Computed values

According to RPBE//rev-vdW-DF2, the reaction Mo(C6H6)(CO)3(g) → Mo(s) + C6H6(g) + 3 CO(g) (remark: this method missed its lab check, putting depositions too far uphill) has a reaction energy (electronic) of 1.88 eV, a reaction free energy ΔG(T = 200 °C, pi = 1 bar for each gas) of -0.38 eV, a reaction free energy ΔG(T = 300 °C, pi = 1 bar for each gas) of -0.81 eV and a reaction free energy ΔG(T = 400 °C, pi = 1 bar for each gas) of -1.23 eV.
At the optB88-vdW//rev-vdW-DF2 level, the reaction RuCp2(g) + 9 O2(g) → Ru(s) + 8 CO2(g) + 2 CO(g) + 5 H2(g) (remark: this method missed its lab check, putting depositions too far uphill) shows a reaction energy (electronic) of -34.67 eV, a reaction free energy ΔG(T = 200 °C, pi = 1 bar for each gas) of -38.33 eV, a reaction free energy ΔG(T = 300 °C, pi = 1 bar for each gas) of -38.94 eV and a reaction free energy ΔG(T = 400 °C, pi = 1 bar for each gas) of -39.58 eV.
According to r2SCAN+rVV10//rev-vdW-DF2, the reaction Rh(C2H4)2(acac)(g) + 1/2 CH3CH2OH(g) → Rh(s) + 3/2 CH2CO(g) + 2 C2H4(g) + C2H2(g) + CO(g) + 5/2 H2(g) (acac: acetylacetonate) (remark: this method missed its lab check, putting depositions too far uphill) has a reaction energy (electronic) of 7.58 eV, a reaction free energy ΔG(T = 200 °C, pi = 1 bar for each gas) of 2.03 eV, a reaction free energy ΔG(T = 300 °C, pi = 1 bar for each gas) of 1.07 eV and a reaction free energy ΔG(T = 400 °C, pi = 1 bar for each gas) of 0.10 eV.
At the optB88-vdW//rev-vdW-DF2 level, the reaction IrCl(CO)3(g) + HCOOH(g) → Ir(s) + CO2(g) + 3 CO(g) + 1/2 H2(g) + HCl(g) (remark: this method missed its lab check, putting depositions too far uphill) shows a reaction energy (electronic) of 1.94 eV, a reaction free energy ΔG(T = 200 °C, pi = 1 bar for each gas) of -0.55 eV, a reaction free energy ΔG(T = 300 °C, pi = 1 bar for each gas) of -1.00 eV and a reaction free energy ΔG(T = 400 °C, pi = 1 bar for each gas) of -1.45 eV.